Calculated properties

[r2SCAN+rVV10] uncovered MgO (100) crystal face, etch step COF2(g) → COF (on 1 Mg and 1 O) + F (on 2 Mg) (COF2 breaking its C-F bond), 1.41 nm² surface cell (remark: the saddle covers only a later part of the step; the saddle may be that of another motion; charges from the smooth valence density): Bader charge of the reacting Mg atom at the transition state = 1.69 e, Bader charge of the reacting O atom at the transition state = -1.42 e, Bader charge of the reacting C atom at the transition state = 2.37 e, Bader charge of the reacting F atom at the transition state = -0.89 e
[HSE06 ΔSCF on r2SCAN+rVV10 geometries] β-Si3N4(0001) with 6.0 NH2 and 6.0 NH per nm², surface N atom (bonded to 2 H and Si, and to Hf of the adsorbate; donating an H bond to N; level with the adsorbate-free surface's top heavy atom) beside the adsorbed product of the step Hf-N-H* + SiH2I2 → Hf-N-SiH2I* + HI (earlier: HfCl4 binds at N-H and loses Cl as HCl, then NH3 replaces the grafted group's Cl with NH2, releasing HCl (three times)), coverage 0.67 per nm² (remark: its lab check passed, but had no case like this; the product may have lower forms): core-level N 1s binding energy (from the vacuum level of the adsorbate-free surface, calibrated to one measured line) = 401.78 eV, core-level N 1s binding-energy shift (relative to the substrate's own line) = 1.34 eV